Computed values

Formula	Space group	Theory	Remark	Hole conductivity effective mass (directional harmonic mean) [m0]
Sr2SiH8	C2/m	optB88-vdW	doubtful	2.124
LaLuV2O8	I-4m2, no. 119	r2SCAN	doubtful	1.641